Computed values

According to r2SCAN meta-GGA, RbMnTc2O8 (P-3) has a site moments (Mn) of 3.88 μB and a site moments (Tc) of -0.11 μB. According to r2SCAN meta-GGA, NpPu4O10 (I4/m) has a site moments (Np) of 2.63 μB and a site moments (Pu) of 3.67 μB.